First-principles data

Compound; Symmetry; Functional; Result
La6IrCl11; C2/m; r²SCAN+rVV10 shifted to the HSE06 gap; "calculated onset above band gap 0.17 eV; onset of direct absorption at 10 per μm 1.57 eV; direct absorption at 589 nm 13 per μm; efficiency of an ideal solar cell 0.5 μm thick by direct absorption 28.1 %"
YPt2CuSi2; P-3m1; r2SCAN meta-GGA; volume 16.6 Å³ per atom
CrCoRh₄Ga₂; P4/mmm; r2SCAN meta-GGA; "resistivity times mean free path along worst axis 28.7 ×10⁻¹⁶ Ω m²; spin polarisation of current 30 %"
LaMg₂In; F-43m; r2SCAN meta-GGA; "shear modulus 19.6 GPa; Young's modulus 51.4 GPa; Poisson ratio 0.31; density 4.79 g/cm³; hydrostatic bulk modulus 45.1 GPa; universal anisotropy index 0.32"
WFe14Si; Cmmm; r2SCAN meta-GGA; formation energy -0.01 eV per atom
LaCoIrSi₂; I-4m2; r2SCAN meta-GGA; "nearest neighbours (Co–Si) 2.35 Å; nearest neighbours (Ir–Si) 2.35 Å; nearest neighbours (La–Si) 3.17 Å"
Th₂PCl₂; P-3m1; r²SCAN+rVV10; volume 26.9 Å³ per atom
C₃H₁₀NO₅P; P2₁/c; r²SCAN+rVV10; "mean Bader basin volume (C) 7.4 Å³; mean Bader basin volume (H) 4.0 Å³; mean Bader basin volume (P) 4.5 Å³; mean Bader basin volume (O) 18.0 Å³; mean Bader basin volume (N) 12.8 Å³"